{"formula": "YCr2Si2", "sg": "I4/mmm", "xc": "mBEEF", "remark": "doubtful: it includes the strain energy of another functional's geometry", "formation energy [eV per atom]": -0.51}
{"formula": "B4 Cr1 Sc1", "sg": "Cmmm", "xc": "LDA", "remark": "doubtful: it includes the strain energy of another functional's geometry", "formation energy [eV per atom]": -0.74}
{"formula": "Fe5 Sn1", "sg": "Cmmm", "xc": "PBEsol", "formation energy [eV per atom]": 0.09}
{"formula": "Bi1 Br6 Cs1 Sr1", "sg": "P3̄1c", "xc": "r2SCAN", "formation energy [eV per atom]": -1.77}
{"formula": "N6 Si1 W5", "sg": "P3m1", "xc": "rVV10", "remark": "doubtful: it includes the strain energy of another functional's geometry", "formation energy [eV per atom]": -0.25}
{"formula": "CuTePSe", "sg": "R3m", "xc": "PBEsol", "formation energy [eV per atom]": 0.11}
{"formula": "Mn5 Pt3", "sg": "P4/mmm", "xc": "r2SCAN", "remark": "doubtful: it includes the strain energy of another functional's geometry", "formation energy [eV per atom]": -0.37}
{"formula": "Ag2 La1 Si2", "sg": "I4/mmm", "xc": "SCAN+rVV10", "formation energy [eV per atom]": -0.51}
{"formula": "Fe2 Re1 Si1", "sg": "Fm3̄m", "xc": "PET-OMat-S (machine-learned potential)", "formation energy [eV per atom]": -0.06}
{"formula": "Pt7 Y1", "sg": "Fm3̄m", "xc": "PBEsol", "formation energy [eV per atom]": -0.47}
{"formula": "Cu1 F6 Rb1 Sc1", "sg": "P312", "xc": "MS-B86bl", "formation energy [eV per atom]": -2.78}
{"formula": "Al5 As5 In1 P1", "sg": "P3m1", "xc": "SevenNet-0 (machine-learned potential)", "formation energy [eV per atom]": -0.45}
{"formula": "RbLiHgTe2", "sg": "I-4m2", "xc": "HSE06", "formation energy [eV per atom]": -0.88}
{"formula": "C1 Cr2 Rh2", "sg": "R3̄m", "xc": "PBEsol", "formation energy [eV per atom]": -0.16}
{"formula": "Co7Pd2", "sg": "P-31m", "xc": "PET-OMat-S (machine-learned potential)", "formation energy [eV per atom]": 0.07}
{"formula": "SnPbSi4CGe5", "sg": "R3", "xc": "PBEsol", "formation energy [eV per atom]": 0.29}
{"formula": "Al2 Ga5 N5 Sb2", "sg": "R3m", "xc": "PBEsol", "formation energy [eV per atom]": -0.46}
{"formula": "Al1 La1 Mg1 O4", "sg": "Aem2", "xc": "SCAN", "remark": "doubtful: it includes the strain energy of another functional's geometry", "formation energy [eV per atom]": -3.25}
{"formula": "Ba2 Nb1 O6 Tl1", "sg": "Fm3̄m", "xc": "MACE-MPA-0 (machine-learned potential)", "formation energy [eV per atom]": -2.45}
{"formula": "Hf2 Se4 Te2 Ti1", "sg": "Cm", "xc": "MS-B86bl", "remark": "doubtful: it includes the strain energy of another functional's geometry", "formation energy [eV per atom]": -1.08}
{"formula": "Ca1 Ge1 Hg1", "sg": "P6₃/mmc", "xc": "r2SCAN", "formation energy [eV per atom]": -0.51}
{"formula": "C₉H₇Sb₃", "sg": "P1̄", "xc": "BEEF-vdW", "remark": "doubtful: it includes the strain energy of another functional's geometry", "formation energy [eV per atom]": 0.37}
{"formula": "tetradymite-type Sb₂SeTe₂", "xc": "LDA", "formation energy [eV per atom]": -0.18}
{"formula": "Al2 B6 Cd1", "sg": "P6/mmm", "xc": "LDA", "formation energy [eV per atom]": 0.22}
{"formula": "Rh1 Sc5 Zn4", "sg": "P4/mmm", "xc": "TM", "remark": "doubtful: it includes the strain energy of another functional's geometry", "formation energy [eV per atom]": -0.47}
{"formula": "Al1 Ga1 In2 Ni12", "sg": "I4/mmm", "xc": "SevenNet-l3i5 (machine-learned potential)", "formation energy [eV per atom]": -0.23}
{"formula": "C15 TaV2", "sg": "Fd-3m", "xc": "MACE-MPA-0 (machine-learned potential)", "formation energy [eV per atom]": -0.13}
{"formula": "Ag3 Cs2 Fe1 O4", "sg": "Ibam", "xc": "PBE+U", "formation energy [eV per atom]": -0.94}
{"formula": "Co1 Mn2 Ni1", "sg": "Cmmm", "xc": "PET-OMat-S (machine-learned potential)", "formation energy [eV per atom]": 0.02}
{"formula": "monoclinic Cr₅Te₈", "xc": "LDA", "remark": "doubtful: it includes the strain energy of another functional's geometry", "formation energy [eV per atom]": -0.01}
{"formula": "Cs1 Na2 Sb1 Se4", "sg": "I4̄2m", "xc": "r2SCAN", "formation energy [eV per atom]": -0.96}
{"formula": "Cs2 F6 In1 Rb1", "sg": "Fm3̄m", "xc": "BLYP", "formation energy [eV per atom]": -3.01}